DFT results

[optB88-vdW//rev-vdW-DF2] elementary step MoO₂Cl* + * → MoO₂* + Cl* on Mo(321) (remark: this method puts whole depositions too far uphill): ΔEr (each adsorbed species calculated separately) = -0.92 eV
[optB88-vdW//rev-vdW-DF2] elementary step CpH* → (Cp)* + H* over Ru(10-15) (remark: not checked against measurements): ΔEr (each adsorbed species calculated separately) = -0.41 eV